Simulation summary

1. Si-terminated fluorite NiSi2(111) roughened by a half-monolayer strip of its own atoms between two straight steps, cut with its top layer 0.78 Å above the next (Ni) layer, steps about 13.2 Å apart, 100 Å² surface cell: PBEsol + Boltzmann transport (remark: the same calculation in r2SCAN missed its lab check on pure metals) fraction of drift momentum lost in surface scattering, 1 - p (0 if specular) 0.558, Δρ·d per surface, thick-film limit, averaged over current directions 15.82 μΩ cm nm, (ρ − ρ_bulk)·t per surface of a thick film (current along [10-1], ∥ steps) 13.01 μΩ cm nm, thick-film resistivity increase times thickness per surface for current along [1-21], perpendicular to the steps 18.64 μΩ cm nm
2. annealed fcc Al(111) surface with 8.1 randomly deposited F atoms per nm², 2-sample average, 111 Å² lateral cell: PBEsol + Boltzmann transport (remark: the same calculation in r2SCAN missed its lab check) fraction of drift momentum lost in surface scattering, 1 - p (0 if specular) 0.832, (ρ − ρ_bulk)·d per surface of a thick film 7.43 μΩ cm nm
3. Al-terminated CsCl-type NiAl(100) under a thin melt-quenched TaN layer, layer with 44 atoms nm⁻², mean of 2 structures, cell cross-section 131 Å²: PBEsol + Boltzmann transport (remark: the same calculation in r2SCAN missed its lab check on pure metals; a learned potential made the layer) fraction of drift momentum lost in surface scattering, 1 - p (0 if specular) 0.768, (ρ − ρ_bulk)·d per surface of a thick film 8.80 μΩ cm nm
4. fcc Rh(100) with surface roughness modeled by 0.75 monolayer of extra Rh atoms at randomly chosen lattice positions, 2-sample average, 116 Å² lateral cell: PBEsol + Boltzmann transport (remark: the same calculation in r2SCAN missed its lab check) fraction of drift momentum lost in surface scattering, 1 - p (0 if specular) 0.836, (ρ − ρ_bulk)·d per surface of a thick film 5.60 μΩ cm nm
5. hexagonal close-packed Ru(10-10) with one Al adsorbate per cell, termination with the outermost layer 0.78 Å above the one beneath it, 92 Å² surface supercell: PBEsol + Boltzmann transport (remark: the same calculation in r2SCAN missed its lab check) fraction of drift momentum lost in surface scattering, 1 - p (0 if specular) 0.657, Δρ·d per surface, thick-film limit, averaged over current directions 4.45 μΩ cm nm, surface-scattering contribution to the resistivity–thickness product per surface, thick-film limit, current along [1-210] 5.48 μΩ cm nm, surface-scattering contribution to the resistivity–thickness product per surface, thick-film limit, current along [0001] 3.42 μΩ cm nm, diffuse electron scattering cross section per defect 19.6 Å², increase in ρt over the clean surface, normalized to 1 defect per nm² 1.33 μΩ cm nm
6. C40 TaSi2(0001) with a flat, clean surface, primitive surface mesh: PBEsol + Boltzmann transport (remark: the same calculation in r2SCAN missed its lab check on pure metals) fraction of drift momentum lost in surface scattering, 1 - p (0 if specular) 0.132, Δρ·d per surface, thick-film limit, averaged over current directions 3.61 μΩ cm nm, product of film thickness and extra resistivity from each surface of a thick film, along the less resistive of two surface axes at right angles 3.58 μΩ cm nm, added resistivity times thickness per surface of a thick film, current along the more resistive of two perpendicular surface axes 3.63 μΩ cm nm, diffuse scattering fraction 1 - p before relaxation (0 for specular scattering) 0.125, surface-scattering contribution to the resistivity–thickness product per surface, thick-film limit, for fully diffuse scattering (p = 0) 27.33 μΩ cm nm
7. CsCl-structured RuSi(110) with 1 Cl adatom/cell, cell cross-section parallel to the surface: 96 Å²: LAK + Boltzmann transport (remark: the same calculation in r2SCAN missed its lab check on pure metals; a wider cell would probably scatter more) fraction of drift momentum lost in surface scattering, 1 - p (0 if specular) 0.320, Δρ·d per surface, thick-film limit, averaged over current directions 10.36 μΩ cm nm, surface-scattering contribution to the resistivity–thickness product per surface, thick-film limit, current along [001] 5.91 μΩ cm nm, surface-scattering contribution to the resistivity–thickness product per surface, thick-film limit, current along [1-10] 14.90 μΩ cm nm, diffuse electron scattering cross section per defect 2.8 Å², increase in ρt over the clean surface, normalized to 1 defect per nm² 0.91 μΩ cm nm
8. Al-terminated D023 Al3Zr(101) with a flat, clean surface, cut with its top layer 0.49 Å above the next (Al) layer, termination variant 2, primitive surface cell: LAK + Boltzmann transport (remark: the same calculation in r2SCAN missed its lab check on pure metals) fraction of drift momentum lost in surface scattering, 1 - p (0 if specular) 0.552, Δρ·d per surface, thick-film limit, averaged over current directions 26.44 μΩ cm nm, surface-scattering contribution to the resistivity–thickness product per surface, thick-film limit, current along [010] 7.23 μΩ cm nm, surface-scattering contribution to the resistivity–thickness product per surface, thick-film limit, current along [10-1] 45.88 μΩ cm nm, diffuse scattering fraction 1 - p before relaxation (0 for specular scattering) 0.530, surface-scattering contribution to the resistivity–thickness product per surface, thick-film limit, for fully diffuse scattering (p = 0) 47.87 μΩ cm nm
9. annealed C adlayer on CsCl-type RhAl(110), randomly deposited, areal density 8.0 atoms/nm², 2-sample average, 100 Å² lateral cell: r2SCAN + Boltzmann transport (remark: this method missed its lab check on pure metals; a wider cell would probably scatter more) fraction of drift momentum lost in surface scattering, 1 - p (0 if specular) 0.658, Δρ·d per surface, thick-film limit, averaged over current directions 18.61 μΩ cm nm, surface-scattering contribution to the resistivity–thickness product per surface, thick-film limit, current along [001] 23.57 μΩ cm nm, surface-scattering contribution to the resistivity–thickness product per surface, thick-film limit, current along [1-10] 13.67 μΩ cm nm
10. Al-terminated θ-CuAl2(110) under a thin melt-quenched Si3N4 layer, layer of 47 atoms per nm², mean of 2 samples, cut with its top layer 1.35 Å above the next (Al) layer, termination variant 1, 163 Å² surface cell: PBEsol + Boltzmann transport (remark: the same calculation in r2SCAN missed its lab check on pure metals; a learned potential made the layer) fraction of drift momentum lost in surface scattering, 1 - p (0 if specular) 0.753, Δρ·d per surface, thick-film limit, averaged over current directions 9.41 μΩ cm nm, surface-scattering contribution to the resistivity–thickness product per surface, thick-film limit, current along [001] 8.75 μΩ cm nm, surface-scattering contribution to the resistivity–thickness product per surface, thick-film limit, current along [1-10] 10.07 μΩ cm nm
11. Al-terminated C2/m CuAl(001) under a thin melt-quenched TiN layer, layer of 44 atoms per nm², mean of 2 samples, cut with its top layer 0.22 Å above the next (Al) layer, termination variant 1, 146 Å² surface cell, cell with β = 125°: r2SCAN + Boltzmann transport (remark: this method missed its lab check on pure metals; a learned potential made the layer; the bare face reconstructs in this cell; so thin a layer can crystallize, which makes the result depend on the cell) fraction of drift momentum lost in surface scattering, 1 - p (0 if specular) 0.813, Δρ·d per surface, thick-film limit, averaged over current directions 19.07 μΩ cm nm, surface-scattering contribution to the resistivity–thickness product per surface, thick-film limit, current along [010] 14.96 μΩ cm nm, surface-scattering contribution to the resistivity–thickness product per surface, thick-film limit, current along [100] 23.17 μΩ cm nm
12. fcc Ir(110) with 8.0 O atoms per nm², deposited at random and annealed, mean of 2 samples, 125 Å² surface cell: r2SCAN + Boltzmann transport (remark: this method missed its lab check) fraction of drift momentum lost in surface scattering, 1 - p (0 if specular) 0.574, Δρ·d per surface, thick-film limit, averaged over current directions 4.01 μΩ cm nm, surface-scattering contribution to the resistivity–thickness product per surface, thick-film limit, current along [1-10] 3.02 μΩ cm nm, surface-scattering contribution to the resistivity–thickness product per surface, thick-film limit, current along [001] 5.00 μΩ cm nm
13. Cl/θ-CuAl2(100) (Al termination, 1 adatom/cell), (Al) subsurface layer 1.09 Å below the top layer as cut, in-plane cell area 115 Å²: LAK + Boltzmann transport (remark: the same calculation in r2SCAN missed its lab check on pure metals; the bare face reconstructs in this cell; includes a change of the whole surface's reconstruction) fraction of drift momentum lost in surface scattering, 1 - p (0 if specular) 0.489, Δρ·d per surface, thick-film limit, averaged over current directions 7.28 μΩ cm nm, surface-scattering contribution to the resistivity–thickness product per surface, thick-film limit, current along [001] 6.08 μΩ cm nm, surface-scattering contribution to the resistivity–thickness product per surface, thick-film limit, current along [010] 8.47 μΩ cm nm, diffuse electron scattering cross section per defect 0.9 Å², increase in ρt over the clean surface, normalized to 1 defect per nm² 0.13 μΩ cm nm
14. annealed fcc Cu(100) surface with 3.9 randomly deposited Cl atoms per nm², 2-sample average, 102 Å² lateral cell: r2SCAN + Boltzmann transport (remark: this method missed its lab check; the samples are probably one ordered structure) fraction of drift momentum lost in surface scattering, 1 - p (0 if specular) 0.538, (ρ − ρ_bulk)·d per surface of a thick film 6.14 μΩ cm nm
15. Al-terminated D022 Al3V(001) with a flat, clean surface, primitive surface cell: r2SCAN + Boltzmann transport (remark: this method missed its lab check on pure metals) fraction of drift momentum lost in surface scattering, 1 - p (0 if specular) 0.008, (ρ − ρ_bulk)·d per surface of a thick film 1.75 μΩ cm nm, diffuse scattering fraction 1 - p before relaxation (0 for specular scattering) 0.007, surface-scattering contribution to the resistivity–thickness product per surface, thick-film limit, for fully diffuse scattering (p = 0) 210.23 μΩ cm nm
16. Zr-terminated CuAl2-type Zr2Si(110) with a flat, clean surface, cut with its top layer 0.87 Å above the next (Si) layer, primitive surface cell: PBEsol + Boltzmann transport (remark: the same calculation in r2SCAN missed its lab check on pure metals) fraction of drift momentum lost in surface scattering, 1 - p (0 if specular) 0.264, Δρ·d per surface, thick-film limit, averaged over current directions 8.02 μΩ cm nm, surface-scattering contribution to the resistivity–thickness product per surface, thick-film limit, current along [001] 3.47 μΩ cm nm, surface-scattering contribution to the resistivity–thickness product per surface, thick-film limit, current along [1-10] 12.55 μΩ cm nm, diffuse scattering fraction 1 - p before relaxation (0 for specular scattering) 0.216, surface-scattering contribution to the resistivity–thickness product per surface, thick-film limit, for fully diffuse scattering (p = 0) 30.36 μΩ cm nm
17. bcc Mo(100) with a flat, clean surface, 159 Å² surface cell: r2SCAN + Boltzmann transport (remark: this method missed its lab check; the bare face reconstructs in this cell) fraction of drift momentum lost in surface scattering, 1 - p (0 if specular) 0.631, (ρ − ρ_bulk)·d per surface of a thick film 8.07 μΩ cm nm, diffuse scattering fraction 1 - p before relaxation (0 for specular scattering) 0.665, surface-scattering contribution to the resistivity–thickness product per surface, thick-film limit, for fully diffuse scattering (p = 0) 12.79 μΩ cm nm
18. D019 Al3Y(0001) under a thin melt-quenched TiN layer, layer of 44 atoms per nm², mean of 2 samples, 137 Å² surface cell: PBEsol + Boltzmann transport (remark: the same calculation in r2SCAN missed its lab check on pure metals; a learned potential made the layer; so thin a layer can crystallize, which makes the result depend on the cell) fraction of drift momentum lost in surface scattering, 1 - p (0 if specular) 0.730, (ρ − ρ_bulk)·d per surface of a thick film 44.49 μΩ cm nm
19. fcc Ir(100) capped with a thin melt-quenched TiN layer, layer with 44 atoms nm⁻², mean of 2 structures, cell cross-section 118 Å²: PBEsol+SOC + Boltzmann transport (remark: the same calculation in r2SCAN missed its lab check; a learned potential made the layer; so thin a layer can crystallize, which makes the result depend on the cell) fraction of drift momentum lost in surface scattering, 1 - p (0 if specular) 0.711, (ρ − ρ_bulk)·d per surface of a thick film 5.47 μΩ cm nm
20. RuSi(110) surface, CsCl prototype, beneath a thin SiO2 film quenched from the melt, layer with 37 atoms nm⁻², mean of 2 structures, cell cross-section 96 Å²: PBEsol + Boltzmann transport (remark: the same calculation in r2SCAN missed its lab check on pure metals; a learned potential made the layer; a wider cell would probably scatter more) fraction of drift momentum lost in surface scattering, 1 - p (0 if specular) 0.523, Δρ·d per surface, thick-film limit, averaged over current directions 16.23 μΩ cm nm, surface-scattering contribution to the resistivity–thickness product per surface, thick-film limit, current along [001] 13.63 μΩ cm nm, surface-scattering contribution to the resistivity–thickness product per surface, thick-film limit, current along [1-10] 18.83 μΩ cm nm
21. D513 Cu2Al3(11-20) with one adsorbed F atom per cell, cell cross-section parallel to the surface: 142 Å²: PBEsol + Boltzmann transport (remark: the same calculation in r2SCAN missed its lab check on pure metals; a wider cell would probably scatter more) fraction of drift momentum lost in surface scattering, 1 - p (0 if specular) 0.386, Δρ·d per surface, thick-film limit, averaged over current directions 10.38 μΩ cm nm, surface-scattering contribution to the resistivity–thickness product per surface, thick-film limit, current along [0001] 13.84 μΩ cm nm, surface-scattering contribution to the resistivity–thickness product per surface, thick-film limit, current along [1-100] 6.87 μΩ cm nm, diffuse electron scattering cross section per defect 15.5 Å², increase in ρt over the clean surface, normalized to 1 defect per nm² 4.18 μΩ cm nm
22. MnP-type PdSi(010) surface with a 0.5 ML homoepitaxial adlayer of randomly occupied lattice sites, 2-sample average, 137 Å² lateral cell: LAK + Boltzmann transport (remark: the same calculation in r2SCAN missed its lab check on pure metals) fraction of drift momentum lost in surface scattering, 1 - p (0 if specular) 0.904, Δρ·d per surface, thick-film limit, averaged over current directions 20.48 μΩ cm nm, surface-scattering contribution to the resistivity–thickness product per surface, thick-film limit, current along [100] 16.07 μΩ cm nm, surface-scattering contribution to the resistivity–thickness product per surface, thick-film limit, current along [001] 24.89 μΩ cm nm
23. bcc W(110) surface with one Ti adatom per surface cell, cell cross-section parallel to the surface: 114 Å²: PBEsol+SOC + Boltzmann transport (remark: the same calculation in r2SCAN missed its lab check; a lower electronic state was found but not used) fraction of drift momentum lost in surface scattering, 1 - p (0 if specular) 0.444, Δρ·d per surface, thick-film limit, averaged over current directions 7.00 μΩ cm nm, surface-scattering contribution to the resistivity–thickness product per surface, thick-film limit, current along [001] 8.31 μΩ cm nm, surface-scattering contribution to the resistivity–thickness product per surface, thick-film limit, current along [1-10] 5.70 μΩ cm nm, diffuse electron scattering cross section per defect 42.9 Å², increase in ρt over the clean surface, normalized to 1 defect per nm² 6.76 μΩ cm nm
24. CsCl-structured NiAl(110) with 1 O adatom/cell, cell cross-section parallel to the surface: 93 Å²: LAK + Boltzmann transport (remark: the same calculation in r2SCAN missed its lab check on pure metals) fraction of drift momentum lost in surface scattering, 1 - p (0 if specular) 0.517, Δρ·d per surface, thick-film limit, averaged over current directions 7.20 μΩ cm nm, surface-scattering contribution to the resistivity–thickness product per surface, thick-film limit, current along [001] 5.23 μΩ cm nm, surface-scattering contribution to the resistivity–thickness product per surface, thick-film limit, current along [1-10] 9.17 μΩ cm nm, diffuse electron scattering cross section per defect 27.0 Å², increase in ρt over the clean surface, normalized to 1 defect per nm² 3.76 μΩ cm nm
25. Pnma Rh2Si(010) with one adsorbed F atom per cell, cell cross-section parallel to the surface: 80 Å²: r2SCAN + Boltzmann transport (remark: this method missed its lab check on pure metals; a wider cell would probably scatter more) fraction of drift momentum lost in surface scattering, 1 - p (0 if specular) 0.646, Δρ·d per surface, thick-film limit, averaged over current directions 15.18 μΩ cm nm, surface-scattering contribution to the resistivity–thickness product per surface, thick-film limit, current along [100] 20.35 μΩ cm nm, surface-scattering contribution to the resistivity–thickness product per surface, thick-film limit, current along [001] 10.02 μΩ cm nm, diffuse electron scattering cross section per defect 16.4 Å², increase in ρt over the clean surface, normalized to 1 defect per nm² 3.86 μΩ cm nm
26. OsAl(110) surface, CsCl prototype, beneath a thin TiN film quenched from the melt, layer with 43 atoms nm⁻², mean of 2 structures, cell cross-section 102 Å²: LAK + Boltzmann transport (remark: the same calculation in r2SCAN missed its lab check on pure metals; a learned potential made the layer; the bare face reconstructs in this cell; so thin a layer can crystallize, which makes the result depend on the cell) fraction of drift momentum lost in surface scattering, 1 - p (0 if specular) 0.610, Δρ·d per surface, thick-film limit, averaged over current directions 6.75 μΩ cm nm, surface-scattering contribution to the resistivity–thickness product per surface, thick-film limit, current along [001] 2.98 μΩ cm nm, surface-scattering contribution to the resistivity–thickness product per surface, thick-film limit, current along [1-10] 10.53 μΩ cm nm
27. Si-terminated C49 TiSi2(010) with a flat, clean surface, as-cut spacing of 1.99 Å from the top layer to the (Ti) layer below, primitive surface cell: PBEsol + Boltzmann transport (remark: the same calculation in r2SCAN missed its lab check on pure metals) fraction of drift momentum lost in surface scattering, 1 - p (0 if specular) 0.080, Δρ·d per surface, thick-film limit, averaged over current directions 1.91 μΩ cm nm, surface-scattering contribution to the resistivity–thickness product per surface, thick-film limit, current along [100] 3.17 μΩ cm nm, surface-scattering contribution to the resistivity–thickness product per surface, thick-film limit, current along [001] 0.65 μΩ cm nm, diffuse scattering fraction 1 - p before relaxation (0 for specular scattering) 0.065, surface-scattering contribution to the resistivity–thickness product per surface, thick-film limit, for fully diffuse scattering (p = 0) 23.99 μΩ cm nm
28. P21/m AuAl(010) roughened by 0.5 monolayer of its own atoms on random lattice sites, mean of 2 samples, 160 Å² surface cell, cell with β = 92°: LAK + Boltzmann transport (remark: the same calculation in r2SCAN missed its lab check on pure metals; a wider cell would probably scatter more) fraction of drift momentum lost in surface scattering, 1 - p (0 if specular) 0.728, Δρ·d per surface, thick-film limit, averaged over current directions 14.85 μΩ cm nm, surface-scattering contribution to the resistivity–thickness product per surface, thick-film limit, current along [100] 19.22 μΩ cm nm, added resistivity times thickness per surface of a thick film (current perpendicular to [100]) 10.46 μΩ cm nm
29. MnP-type NiSi(010) with one adsorbed O atom per cell, 114 Å² surface cell: LAK + Boltzmann transport (remark: the same calculation in r2SCAN missed its lab check on pure metals) fraction of drift momentum lost in surface scattering, 1 - p (0 if specular) 0.717, Δρ·d per surface, thick-film limit, averaged over current directions 15.59 μΩ cm nm, surface-scattering contribution to the resistivity–thickness product per surface, thick-film limit, current along [100] 11.84 μΩ cm nm, surface-scattering contribution to the resistivity–thickness product per surface, thick-film limit, current along [001] 19.34 μΩ cm nm, diffuse electron scattering cross section per defect 36.1 Å², increase in ρt over the clean surface, normalized to 1 defect per nm² 7.86 μΩ cm nm
30. CsCl-type RuAl(110) roughened by 0.25 monolayer of its own atoms on random lattice sites, mean of 2 samples, 101 Å² surface cell: LAK + Boltzmann transport (remark: the same calculation in r2SCAN missed its lab check on pure metals) fraction of drift momentum lost in surface scattering, 1 - p (0 if specular) 0.733, Δρ·d per surface, thick-film limit, averaged over current directions 8.03 μΩ cm nm, surface-scattering contribution to the resistivity–thickness product per surface, thick-film limit, current along [001] 4.31 μΩ cm nm, surface-scattering contribution to the resistivity–thickness product per surface, thick-film limit, current along [1-10] 11.75 μΩ cm nm
31. bcc Mo(100) under a graphene monolayer, cell cross-section parallel to the surface: 159 Å²: PBEsol + Boltzmann transport (remark: the same calculation in r2SCAN missed its lab check; the bare face reconstructs in this cell) fraction of drift momentum lost in surface scattering, 1 - p (0 if specular) 0.716, (ρ − ρ_bulk)·d per surface of a thick film 8.77 μΩ cm nm
32. bcc tungsten with its (110) face coated by a thin layer of melt-quenched SiOCH, layer with 51 atoms nm⁻², mean of 2 structures, cell cross-section 114 Å²: r2SCAN + Boltzmann transport (remark: this method missed its lab check; a learned potential made the layer) fraction of drift momentum lost in surface scattering, 1 - p (0 if specular) 0.647, Δρ·d per surface, thick-film limit, averaged over current directions 9.41 μΩ cm nm, surface-scattering contribution to the resistivity–thickness product per surface, thick-film limit, current along [001] 12.02 μΩ cm nm, surface-scattering contribution to the resistivity–thickness product per surface, thick-film limit, current along [1-10] 6.81 μΩ cm nm